a shorted capacitor of polar (Pca21) ZrO2 (001) between Ti-ended TiN(111) electrodes (8 cation planes thick, rock-salt TiN strained to fit the film, abrupt single-domain model, polarization counted from cubic fluorite, with 1/2 O removed and 1/2 N added for each outermost cation at its top interface, polarized away from the top interface, planes counted from the interface that the polarization points away from) was studied in r2SCAN+rVV10 (remark: not checked against measurements), where its mean cation Bader charge in cation plane 7 equals 2.64 e and its mean cation Bader charge in cation plane 8 equals 1.90 e.